DFT results

1. decomposition of surface-bound CH₃F to surface-bound CH₃ and fluorine adatom on Co(0001): harmonic transition-state theory on RPBE//rev-vdW-DF2 (remark: the barrier may be too low, as DFT didn't follow the whole path; the reactant is unbound in this method, so this means little) log10 of the forward rate constant in s⁻¹ (200 °C) 1.8, log10 of the forward rate constant in s⁻¹ (300 °C) 3.8, log10 of the forward rate constant in s⁻¹ (400 °C) 5.2